Ca3GeO5 (space group P-43m), under biaxial strain of -0.5% in the (001) plane by vdW-DF2 -> mean electron mass 0.42 m_e
CdHgZn3Se5 (space group Imm2), under biaxial strain of +3% in the (001) plane, other dimensions fixed by DFT (PBEsol) (remark: doubtful: the gap is so narrow that the bands may be inverted) -> mean electron mass 0.03 m_e
SrCaSn2O6 (space group Pmn2_1) by DFT (PBEsol) -> mean electron mass 0.40 m_e
Sn5Ge3O8 (space group P4mm), under biaxial strain of +1.5% in the (001) plane, other dimensions fixed by DFT (LDA) -> mean electron mass 0.26 m_e
LiCd2GaS4 (space group I-4), +1.5% biaxial strain in the (001) plane by DFT (r2SCAN) -> mean electron mass 0.23 m_e
C20H16Br2 (space group P-1) by vdW-DF2 -> mean electron mass 1.70 m_e
LiGaSnSe4 (space group Aem2) by AK13 -> mean electron mass 0.54 m_e
SbCl5 (space group P63/mmc) by PBEsol+D3(BJ) -> mean electron mass 0.59 m_e
CaAu2GeS2Se2 (space group C2) by TASK (remark: doubtful) -> mean electron mass 0.37 m_e
Ba3OS2 (space group P-3m1), P3m1 order with 17% unlike pairs by DFT (LDA) -> mean electron mass 0.44 m_e
Al2Ge2TeSe (space group P2/m) by rev-vdW-DF2 -> mean electron mass 0.09 m_e
InGaAlN3 (space group I2_12_12_1) by DFT (r2SCAN) -> mean electron mass 0.19 m_e
LiLuRhSb (space group F-43m), on the lattice of LiScRhSb by DFT (PBEsol) -> mean electron mass 0.39 m_e
C14H14Cl2N2OZn (space group P-1), P = 3 GPa by r2SCAN+D3(BJ) (remark: doubtful) -> mean electron mass 5.77 m_e
HfSnO4 (space group P-4m2) by MS2 -> mean electron mass 0.29 m_e
CaNaAuGeS4 (space group C2), under biaxial strain of -4.5% in the (010) plane by mBEEF -> mean electron mass 0.55 m_e
CsAuSe2 (space group P4/mbm), P = 0.5 GPa by AK13 -> mean electron mass 0.86 m_e
Rb2NiPbO4 (space group P2/m) by hybrid DFT (HSE06) -> mean electron mass 0.37 m_e
hexagonal GaP, P = 6 GPa by DFT (PBEsol) -> mean electron mass 0.31 m_e; vs experiment: GaP (zincblende, F-43m) at ambient pressure: electron mass = 0.35 m_e (X minimum)
Br3F (space group Cmc2_1) by HSE06+D3 (remark: doubtful) -> mean electron mass 0.94 m_e
SrPtO3 (space group P6322) by DFT (PBEsol) (remark: doubtful: the result may have an error that comes from the set-up or the analysis) -> mean electron mass 1.58 m_e
Ge4RuP4 (space group P1), uniaxial strain ε = -1.5% along [100] by MVS (remark: doubtful) -> mean electron mass 0.27 m_e
Mg2Ta2O7 (space group C2/m), -1.5% uniaxial strain along [100], other dimensions held by DFT (PBEsol) -> mean electron mass 1.67 m_e
CsLuCl2Br2 (space group R3m), P = 2 GPa by DFT (PBEsol) (remark: doubtful) -> mean electron mass 1.33 m_e